Calculated properties

With DFT-PBEsol, we obtain for Te incorporated on the Cl sublattice (Te_Cl) in Li3OCl (space group Pm-3m) (substituted fraction x = 1/8) an energy of substitution of 3.79 eV.

With PW91, we obtain for a (010) thin film of ordered TaAs0.5P0.5 (~8 Å slab cut parallel to {100} of the tetragonal parent structure, with Bi occupying the outermost As sites) an electronic DOS in a window of about ±0.2 eV centered on the Fermi energy of 0.440 states/eV per atom.

With DFT (LDA), we obtain for Ir2MoWO10 (space group Cm) an electronic DOS in a window of about ±0.4 eV centered on the Fermi energy of 0.291 states/eV per atom and a mixing enthalpy with respect to Amm2 IrMoO5 and Amm2 IrWO5 of -0.830 meV per atom.

With DFT-r2SCAN, we obtain for a (110)-oriented surface of PbSnTe2 (space group P4/mmm) (thickness t = 12.7 Å) a calculated VBM–CBM gap of 0.84 eV.

With DFT (LDA), we obtain for InGaZnO4 (space group R3m) an atomic volume of 11.3 Å³/atom.

With r²SCAN+rVV10, we obtain for a 2D sheet of PbO an E_vac − E_VBM of 4.87 eV.

Calculations on a neutral H interstitial (H_i) in ZnGeN2 (space group P3m1) (cell size N_atoms = 36) with DFT-PBEsol yield a maximum host-atom displacement of 0.237 Å.

With DFT-PBEsol, we obtain for the neutral Si vacancy (V_Si) in NbSiP (space group P4/nmm) (24-atom simulation cell, with respect to the elemental phases) a formation energy of 1.86 eV.

With PW91, we obtain for W incorporated on the Ta sublattice (W_Ta) in Ta2O5 (space group Cmmm) (substituted fraction x = 1/8) a calculated largest gap near E_F of 1.993 eV and a calculated HOMO-LUMO energy gap ΔE_HL of 0.000 eV. In experiments on Ta2O5 (phase not stated), the band gap is 4.0 eV (n-type).

Calculations on a (110)-oriented surface of NaAgCl2 (space group P4/mmm) (thickness t = 5.5 Å) with DFT (LDA) yield an electron affinity (EA) of 4.11 eV.

With PBE+D3(BJ), we obtain for In incorporated on the Sn sublattice (In_Sn) in ZrSnSe4 (space group P2/m) (substituted fraction x = 1/4) (remark: doubtful) an electronic DOS in a window of about ±0.4 eV centered on the Fermi energy of 0.292 states/eV per atom.

With SCAN, we obtain for Rh2CdGe3 (space group Fmm2) an electronic DOS in a window of about ±0.4 eV centered on the Fermi energy of 0.433 states/eV per atom.

Calculations on a 2D sheet of CrPS4 (space group C2/m) (2-layer) with DFT-r2SCAN yield a largest local magnetic moment (spin contribution) of 2.972 μ_B.

Calculations on a neutral Cu vacancy (9-fold site) in Cu2Sb (space group P4/nmm) (24-atom cell, Sb-rich) with DFT-r2SCAN (remark: doubtful: it includes the strain energy of another functional's geometry) yield a formation energy of 0.20 eV.

With PET-OMAD-S (machine-learned potential), we obtain for the (10-10) surface of PtPdSi (space group P-62m) (22.2 Å film) a surface energy σ of 1.82 J/m^2.

With r²SCAN+D3(BJ), we obtain for a 2D sheet of SnCuO2 (space group P4mm) (2-layer) (remark: doubtful) a work function of 5.16 eV.

Calculations on a 2D sheet of ordered Sn0.5Ge0.5Se2 (space group P2/m) (3-layer) with PBE+D3(BJ) yield an E_vac − E_VBM of 5.48 eV.

Calculations on Mn incorporated on the Sn sublattice (Mn_Sn) (site 2 of 2) in SnGe2 (space group P3m1) (substituted fraction x = 1/8) with DFT-r2SCAN yield an electronic DOS in a window of about ±0.4 eV centered on the Fermi energy of 0.172 states/eV per atom, a DOS spin polarization near E_F of 33.73 %, a net spin magnetisation per cell of 3.62 μ_B and a largest local magnetic moment (spin contribution) of 3.715 μ_B.

Calculations on a (100)-oriented surface of Ti3Sn2Sb2 (space group C2/m) (thickness t = 13.1 Å) with DFT-PBEsol yield a calculated VBM–CBM gap of 0.00 eV.

With PET-OMat-S (machine-learned potential), we obtain for VWN2 (space group Imm2) a min. optical phonon freq. at Γ (imag. as negative) of 253.4 1/cm.

With DFT (LDA), we obtain for LaYTaNbO8 (space group C2) a mixing enthalpy with respect to C2 LaYTa2O8 and C2 LaYNb2O8 of 0.524 meV per atom and a directional harmonic mean hole mass ⟨1/m_h*⟩⁻¹ of 1.784 m₀.

With PET-MAD-S 1.6 (machine-learned potential), we obtain for the (010) surface of AgS (space group C2/c) (8.5 Å film) a surface energy σ of 0.94 J/m^2.

Calculations on CoCu (space group P2/m) with MEAM (force field) yield a compression modulus of 180 GPa.

With PBE0@PBE, we obtain for the neutral O vacancy (V_O) (next to 1 Cd and 3 In) in ordered Mg0.5Cd0.5In2O4 (space group F-43m) (cell size N_atoms = 28) a calculated largest gap near E_F of 1.902 eV and a calculated HOMO-LUMO energy gap ΔE_HL of 1.902 eV.